monoclinic Cr3AlSi5 (space group C2) by DFT (r2SCAN) → charge-current spin polarization P_j (majority spin positive) -100 %, ω_p,min over all directions 1.11 eV, maximum directional plasma frequency ω_p,max 2.18 eV, product of bulk resistivity and electron mean free path 47.1 10⁻¹⁶ Ω m², minimum ρλ over the transport axes 31.2 10⁻¹⁶ Ω m², resistivity times electron mean free path along the axis where the product is largest 71.3 10⁻¹⁶ Ω m²
monoclinic K3Ni2P2 (space group C2/m) by DFT-PBEsol → charge-current spin polarization P_j (majority spin positive) 0.0 %, plasma frequency ratio (largest/intermediate) 2.9
Ca3Pd2 (space group R-3) by DFT (r2SCAN) → charge-current spin polarization P_j (majority spin positive) 0.0 %, ω_p,min over all directions 2.40 eV, maximum directional plasma frequency ω_p,max 3.02 eV, product of bulk resistivity and electron mean free path 32.8 10⁻¹⁶ Ω m², minimum ρλ over the transport axes 27.1 10⁻¹⁶ Ω m², resistivity times electron mean free path along the axis where the product is largest 36.8 10⁻¹⁶ Ω m²
MoPb12S2 (space group R3m) by r2SCAN+rVV10 → charge-current spin polarization P_j (majority spin positive) 0.0 %, RMS Fermi velocity v_F,rms 9.26 10⁵ m/s, ω_p,min over all directions 1.77 eV, product of bulk resistivity and electron mean free path 11.7 10⁻¹⁶ Ω m², minimum ρλ over the transport axes 8.3 10⁻¹⁶ Ω m², resistivity times electron mean free path along the axis where the product is largest 63.6 10⁻¹⁶ Ω m²
tetragonal YRh2B2 (space group I4/mmm) by DFT (r2SCAN) → charge-current spin polarization P_j (majority spin positive) 0.0 %
tetragonal Ba5Ge3 (space group I4/mcm) by DFT (r2SCAN) → charge-current spin polarization P_j (majority spin positive) 0.0 %, ω_p,min over all directions 0.85 eV, maximum directional plasma frequency ω_p,max 1.50 eV, product of bulk resistivity and electron mean free path 92.6 10⁻¹⁶ Ω m², minimum ρλ over the transport axes 74.0 10⁻¹⁶ Ω m², resistivity times electron mean free path along the axis where the product is largest 186.7 10⁻¹⁶ Ω m²
orthorhombic LaGe (space group Pnma) by r2SCAN+rVV10 → charge-current spin polarization P_j (majority spin positive) 9 %, RMS Fermi velocity v_F,rms 3.57 10⁵ m/s, ω_p,min over all directions 2.50 eV, product of bulk resistivity and electron mean free path 20.8 10⁻¹⁶ Ω m², minimum ρλ over the transport axes 13.7 10⁻¹⁶ Ω m², resistivity times electron mean free path along the axis where the product is largest 29.8 10⁻¹⁶ Ω m²
rhombohedral Tc4Fe2GeSb (space group R-3m) by DFT (r2SCAN) → charge-current spin polarization P_j (majority spin positive) 0.0 %, ω_p,min over all directions 3.29 eV, maximum directional plasma frequency ω_p,max 3.77 eV, product of bulk resistivity and electron mean free path 13.5 10⁻¹⁶ Ω m², minimum ρλ over the transport axes 12.6 10⁻¹⁶ Ω m², resistivity times electron mean free path along the axis where the product is largest 15.8 10⁻¹⁶ Ω m²
TaSeS (space group P3m1) by r2SCAN+D4 → charge-current spin polarization P_j (majority spin positive) 0.0 %, RMS Fermi velocity v_F,rms 5.56 10⁵ m/s, ω_p,min over all directions 1.78 eV, maximum directional plasma frequency ω_p,max 5.35 eV, product of bulk resistivity and electron mean free path 14.3 10⁻¹⁶ Ω m², minimum ρλ over the transport axes 10.2 10⁻¹⁶ Ω m²
hexagonal Sc6RuTe2 (space group P-62m) by DFT (r2SCAN) → charge-current spin polarization P_j (majority spin positive) 0.0 %, ω_p,min over all directions 1.67 eV, maximum directional plasma frequency ω_p,max 1.93 eV, product of bulk resistivity and electron mean free path 30.6 10⁻¹⁶ Ω m², minimum ρλ over the transport axes 24.8 10⁻¹⁶ Ω m², resistivity times electron mean free path along the axis where the product is largest 34.6 10⁻¹⁶ Ω m²
Lu2Ir2Si (space group Immm) by r2SCAN+rVV10 → charge-current spin polarization P_j (majority spin positive) 0.0 %, RMS Fermi velocity v_F,rms 5.33 10⁵ m/s, ω_p,min over all directions 3.20 eV, product of bulk resistivity and electron mean free path 12.3 10⁻¹⁶ Ω m², minimum ρλ over the transport axes 6.8 10⁻¹⁶ Ω m², resistivity times electron mean free path along the axis where the product is largest 25.1 10⁻¹⁶ Ω m²
cubic Ca2HgGa (space group Fm-3m) by DFT (r2SCAN) → charge-current spin polarization P_j (majority spin positive) 0.0 %